First-principles data

* H monomer on Mo(100): transition-state theory on RPBE (remark: the same calculation in r2SCAN+rVV10 missed its lab check on barriers; the search for paths was incomplete; a saddle lies slightly off the traced path; the prefactor is assumed, and may be tenfold off; only a scale, as the barrier is under 3 kT) rate per path of hopping in the easiest direction (250 °C) 5.8e+11 s⁻¹, rate per path of hopping in the easiest direction (400 °C) 1.4e+12 s⁻¹
* isolated Sb adatom on the clean (010) surface of NiSi (space group Pnma, shortest axis b): transition-state theory on rev-vdW-DF2 with r2SCAN+rVV10's prefactor (remark: the same calculation in r2SCAN+rVV10 missed its lab check on barriers; probably depends on the cell's size; the thin slab distorts; the surface is metastable, as it has a lower form) rate per path of hopping in the easiest direction (25 °C) 34000 s⁻¹, rate per path of hopping in the easiest direction (100 °C) 1.3e+06 s⁻¹, rate per path of hopping in the easiest direction (250 °C) 8.1e+07 s⁻¹, rate per path of hopping in the easiest direction (400 °C) 8e+08 s⁻¹
* isolated Ir adatom on strained Au(111) (in-plane εxx = εyy = −1.5%): transition-state theory on r2SCAN+rVV10 (remark: not checked against measurements; functionals disagree on its spin) rate per path of hopping in the easiest direction (25 °C) 5.6e+10 s⁻¹
* V/TiN(100) (single adatom, bare surface): transition-state theory on RPBE with r2SCAN+rVV10's prefactor (remark: the same calculation in r2SCAN+rVV10 missed its lab check on barriers; the program warned about an electronic state) rate per path of hopping in the easiest direction (25 °C) 240000 s⁻¹, rate per path of hopping in the easiest direction (100 °C) 5.5e+06 s⁻¹, rate per path of hopping in the easiest direction (250 °C) 1.9e+08 s⁻¹, rate per path of hopping in the easiest direction (400 °C) 1.3e+09 s⁻¹
* a single Sn adatom on bare tetragonal W2N(001), of the β-Mo2N type: transition-state theory on rev-vdW-DF2 (remark: the same calculation in r2SCAN+rVV10 missed its lab check on barriers; the surface is metastable, as it has a lower form) rate per path of hopping in the easiest direction (25 °C) 2.5e-08 s⁻¹, rate per path of hopping in the easiest direction (100 °C) 0.00027 s⁻¹, rate per path of hopping in the easiest direction (250 °C) 11 s⁻¹, rate per path of hopping in the easiest direction (400 °C) 4000 s⁻¹
* a single Mn adatom on Cu(100) under 1.5% of biaxial tension: transition-state theory on PBEsol with r2SCAN+rVV10's prefactor (remark: not checked against measurements) rate per path of hopping in the easiest direction (25 °C) 2800 s⁻¹, rate per path of hopping in the easiest direction (100 °C) 190000 s⁻¹, rate per path of hopping in the easiest direction (250 °C) 2.2e+07 s⁻¹, rate per path of hopping in the easiest direction (400 °C) 3.2e+08 s⁻¹
* lone Mn atom adsorbed on Pt(111) with both in-plane lattice constants expanded by 3%: transition-state theory on PBEsol (remark: not checked against measurements; only a scale, as the barrier is under 3 kT) rate per path of hopping in the easiest direction (400 °C) 1.7e+11 s⁻¹
* single Cr atom adsorbed on Si(111) with a monolayer of F (one atop each top-layer Si atom): transition-state theory on rev-vdW-DF2 with r2SCAN+rVV10's prefactor (remark: the same calculation in r2SCAN+rVV10 missed its lab check on barriers; an idealized termination; only a scale, as the barrier is under 3 kT) rate per path of hopping in the easiest direction (400 °C) 3e+11 s⁻¹
* Y monomer on Rh(100): transition-state theory on PBEsol with r2SCAN+rVV10's prefactor (remark: the same calculation in r2SCAN+rVV10 missed its lab check on barriers) rate per path of hopping in the easiest direction (25 °C) 2900 s⁻¹, rate per path of hopping in the easiest direction (100 °C) 170000 s⁻¹, rate per path of hopping in the easiest direction (250 °C) 1.8e+07 s⁻¹, rate per path of hopping in the easiest direction (400 °C) 2.4e+08 s⁻¹
* one Co atom adsorbed on two Rh monolayers grown pseudomorphically on Ru(0001): transition-state theory on RPBE with PBEsol's prefactor (remark: not checked against measurements; the added element's arrangement is assumed) rate per path of hopping in the easiest direction (25 °C) 5.8e+08 s⁻¹, rate per path of hopping in the easiest direction (100 °C) 3.3e+09 s⁻¹, rate per path of hopping in the easiest direction (250 °C) 2.5e+10 s⁻¹, rate per path of hopping in the easiest direction (400 °C) 7.4e+10 s⁻¹
* isolated Ni adatom on strained Ti(0001) (in-plane εxx = εyy = −1.5%): transition-state theory on RPBE with PBEsol's prefactor (remark: not checked against measurements) rate per path of hopping in the easiest direction (25 °C) 6.4e+09 s⁻¹, rate per path of hopping in the easiest direction (100 °C) 2.2e+10 s⁻¹, rate per path of hopping in the easiest direction (250 °C) 8.9e+10 s⁻¹
* one oxygen atom adsorbed on the bare (001) face of β-phase Mo2N: transition-state theory on rev-vdW-DF2 (remark: the same calculation in r2SCAN+rVV10 missed its lab check on barriers) rate per path of hopping in the easiest direction (25 °C) 1.6e+06 s⁻¹, rate per path of hopping in the easiest direction (100 °C) 3.5e+07 s⁻¹, rate per path of hopping in the easiest direction (250 °C) 1.2e+09 s⁻¹, rate per path of hopping in the easiest direction (400 °C) 8.2e+09 s⁻¹
* a single Cr adatom on 4H-SiC(0001), with one H on each top Si atom: transition-state theory on PBEsol with r2SCAN+rVV10's prefactor (remark: the same calculation in r2SCAN+rVV10 missed its lab check on barriers) rate per path of hopping in the easiest direction (25 °C) 1.6e+10 s⁻¹, rate per path of hopping in the easiest direction (100 °C) 3.9e+10 s⁻¹
* a single Co adatom on Ir(111) with a quarter monolayer of C: transition-state theory on r2SCAN+rVV10 (remark: not checked against measurements; the search for paths was incomplete; a lower route may have been missed; the added element's arrangement is assumed) rate per path of hopping in the easiest direction (25 °C) 5.9e-11 s⁻¹, rate per path of hopping in the easiest direction (100 °C) 2.8e-06 s⁻¹, rate per path of hopping in the easiest direction (250 °C) 0.59 s⁻¹, rate per path of hopping in the easiest direction (400 °C) 540 s⁻¹
* atomic Ru on a single HfSe2 sheet (1T polytype, isolated adatom): transition-state theory on PBEsol (remark: the same calculation in r2SCAN+rVV10 missed its lab check on barriers; assumes that the spin changes freely along the path; the prefactor is assumed, and may be tenfold off) rate per path of hopping in the easiest direction (25 °C) 320 s⁻¹, rate per path of hopping in the easiest direction (100 °C) 46000 s⁻¹, rate per path of hopping in the easiest direction (250 °C) 1.5e+07 s⁻¹, rate per path of hopping in the easiest direction (400 °C) 3.9e+08 s⁻¹
* single Mn adatom on monolayer h-BN under 1.5% of biaxial tension: transition-state theory on HSE06//r2SCAN+rVV10 (remark: the same calculation in r2SCAN+rVV10 missed its lab check on barriers; a barrier under about 0.01 eV isn't resolved; the prefactor is assumed, and may be tenfold off; only a scale, as the barrier is under 3 kT) rate per path of hopping in the easiest direction (25 °C) 5.7e+12 s⁻¹, rate per path of hopping in the easiest direction (100 °C) 7.3e+12 s⁻¹, rate per path of hopping in the easiest direction (250 °C) 1e+13 s⁻¹, rate per path of hopping in the easiest direction (400 °C) 1.4e+13 s⁻¹
* Pt monomer on Zn(0001): transition-state theory on RPBE (remark: the same calculation in r2SCAN+rVV10 missed its lab check on barriers; the adatom is metastable, as it's lower once it enters or rearranges the surface; the prefactor is assumed, and may be tenfold off) rate per path of hopping in the easiest direction (25 °C) 9.7e+09 s⁻¹, rate per path of hopping in the easiest direction (100 °C) 4.5e+10 s⁻¹, rate per path of hopping in the easiest direction (250 °C) 2.7e+11 s⁻¹
* lone W ad-atom directly on TiC(100), with no layer in between: transition-state theory on RPBE with r2SCAN+rVV10's prefactor (remark: the same calculation in r2SCAN+rVV10 missed its lab check on barriers) rate per path of hopping in the easiest direction (25 °C) 8.8e-10 s⁻¹, rate per path of hopping in the easiest direction (100 °C) 2.2e-05 s⁻¹, rate per path of hopping in the easiest direction (250 °C) 2.3 s⁻¹, rate per path of hopping in the easiest direction (400 °C) 1400 s⁻¹
* atomic Sb on a single PtS2 sheet (1T polytype, isolated adatom): transition-state theory on PBEsol (remark: the same calculation in r2SCAN+rVV10 missed its lab check on barriers; functionals disagree on its spin; the prefactor is assumed, and may be tenfold off) rate per path of hopping in the easiest direction (25 °C) 1.9e+11 s⁻¹